Simulation summary

PBEsol gives B₄P₃N in Cm a mean distance from N to its 4 nearest neighbours of 1.723 Å and a mean distance from P to its 4 nearest neighbours of 1.928 Å.